DFT results

When ZnGa2Se4 (zinc gallium selenide) (Fd-3m, #227) is calculated with r2SCAN, the harmonic mean of the directional hole effective masses is 0.568 m_0.